First-principles data

* trigonal SrCaAl4As4 (space group P-3m1, #164): r2SCAN+rVV10 magnetic moment per atom 0.00 μ_B/atom
* AuThN (space group I4/mmm): r2SCAN magnetic moment per atom 0.00 μ_B/atom
* tetragonal Zr2TcAu (space group P4/mmm, #123): r2SCAN magnetic moment per atom 0.00 μ_B/atom
* trigonal Pb2(BF4)F3 (space group P31m, #157): r2SCAN magnetic moment per atom 0.00 μ_B/atom
* monoclinic B2P2O7F2 (space group C2, #5): r2SCAN magnetic moment per atom 0.00 μ_B/atom
* tetragonal CsZn2AsTe (space group I4mm, #107): r2SCAN magnetic moment per atom 0.00 μ_B/atom
* hexagonal SmPO4 (space group P6222, #180): r2SCAN (remark: 4f moments left out) magnetic moment per atom 0.00 μ_B/atom
* tetragonal KHf2N3 (space group I4/mmm, #139): PBE magnetic moment per atom 0.00 μ_B/atom
* NaBaIrH6 (space group F-43m): r2SCAN magnetic moment per atom 0.00 μ_B/atom
* tetragonal LiNiRuGe (space group P4/nmm, #129): r2SCAN magnetic moment per atom 0.00 μ_B/atom
* hexagonal CsPbBr3 (space group P63/mmc, #194): r2SCAN+rVV10 magnetic moment per atom 0.00 μ_B/atom
* trigonal Y2AsI2 (space group P-3m1, #164): r2SCAN+rVV10 magnetic moment per atom 0.00 μ_B/atom
* trigonal LuZr2N (space group P3m1, #156): r2SCAN+rVV10 magnetic moment per atom 0.07 μ_B/atom
* orthorhombic Th2NiAs2Po4 (space group Amm2, #38): r2SCAN+rVV10 magnetic moment per atom 0.00 μ_B/atom
* TaNiAs2 (space group Pnma): r2SCAN magnetic moment per atom 0.00 μ_B/atom
* Ca2PbN (space group Cmcm): r2SCAN magnetic moment per atom 0.00 μ_B/atom
* tetragonal Sr5Au2O8 (space group I4/mmm, #139): r2SCAN magnetic moment per atom 0.00 μ_B/atom
* tetragonal Ti2RhSb3 (space group P-4m2, #115): r2SCAN magnetic moment per atom 0.00 μ_B/atom
* orthorhombic K2SrMgI4Br2 (space group Cmc21, #36): r2SCAN magnetic moment per atom 0.00 μ_B/atom
* tetragonal Na2BaUOS4 (space group P4/mmm, #123): r2SCAN magnetic moment per atom 0.00 μ_B/atom
* trigonal BaMgMo2O8 (space group P-3m1, #164): r2SCAN magnetic moment per atom 0.00 μ_B/atom
* orthorhombic PtGaSi (space group Pnma, #62): PBE magnetic moment per atom 0.00 μ_B/atom
* LiZnVO4 (space group P21): r2SCAN magnetic moment per atom 0.00 μ_B/atom
* tetragonal ScMgRh4Tl2 (space group P4/mmm, #123): r2SCAN magnetic moment per atom 0.00 μ_B/atom
* ThIrPd2 (space group P4/mmm): r2SCAN magnetic moment per atom 0.00 μ_B/atom
* rhombohedral Cs3LaF6 (space group R-3, #148): r2SCAN magnetic moment per atom 0.00 μ_B/atom
* hexagonal ScPdZn (space group P-62m, #189): r2SCAN magnetic moment per atom 0.00 μ_B/atom
* orthorhombic LiMg2AlS4 (space group Cmmm, #65): r2SCAN magnetic moment per atom 0.00 μ_B/atom
* BaMoN2 (space group P4/nmm): r2SCAN magnetic moment per atom 0.33 μ_B/atom
* Ca2PdSiC6 (space group P-6m2): PBEsol magnetic moment per atom 0.00 μ_B/atom
* monoclinic Al2GeSiS2 (space group P21/m, #11): HSE06 magnetic moment per atom 0.00 μ_B/atom
* rhombohedral K3Au3P2 (space group R-3m, #166): r2SCAN+rVV10 magnetic moment per atom 0.00 μ_B/atom